{"formula": "amorphous Al2O3 between TiN(001) electrodes with 5.2 more O per nm²", "case": "O atom (bonded to 2 Al at 1.78 to 1.80 Å and 1 Ti at 2.03 Å; 3.0 Å from the defect's centre; 2.1 Å into the amorphous Al2O3 from the electrode's outer plane) at an N vacancy (in the electrode's outer plane) in a stack", "xc": "r2SCAN", "remark": "one small model of the interface; the stack has a lower, rebuilt form; includes a wider rearrangement of the stack; atoms move off their sites", "net atomic charge of O from Bader analysis of the ground state [e]": -1.60, "screening charge (electrons gained) on the core-hole atom in bands within roughly 1 eV of EF": 0.00}
{"formula": "bare NiSi(010), in the setting Pnma, whose b is the shortest axis", "case": "O atom (bonded to 2 Si and Ni of the surface) of reacted O3 (split into O (on Si) and 2 × O (on Ni and Si)), coverage 0.89 per nm²", "xc": "r2SCAN on r2SCAN+rVV10 geometries", "remark": "the thin slab distorts; the surface is metastable, as it has a lower form; other products may be lower", "Bader atomic charge q(O) in the electronic ground state [e]": -1.57, "O Bader charge (core-hole state, incl. hole charge) [e]": -0.98, "adsorbate Bader electron gain in the core-hole state (overstates charge transfer)": 0.45}
{"formula": "bare α-Al2O3(0001)", "case": "surface O atom (bonded to 2 Al, and to Ta of the adsorbate; 0.3 Å above the adsorbate-free surface's top heavy atom) beside reacted Ta(NMe2)5 (split into C8H24N4Ta (on Al and O) and C2H6N (on Al)), coverage 0.73 per nm²", "xc": "r2SCAN on r2SCAN+rVV10 geometries", "remark": "other products may be lower", "Bader atomic charge q(O) in the electronic ground state [e]": -1.52, "O Bader charge (core-hole state, incl. hole charge) [e]": -0.91}
{"formula": "dried amorphous SiO2, with strained, exposed Si and 1.4 free OH per nm²", "case": "O atom (bonded to H and C; donating an H bond to O) of intact adsorbed acetic acid, coverage 0.69 per nm²", "xc": "r2SCAN on r2SCAN+rVV10 geometries", "remark": "one small patch, and a learned potential made the glass; the surface is metastable, as it has a lower form; at best metastable, as a reacted form is lower", "Bader atomic charge q(O) in the electronic ground state [e]": -1.23, "O Bader charge (core-hole state, incl. hole charge) [e]": -0.71, "adsorbate Bader electron gain in the core-hole state (overstates charge transfer)": 0.16}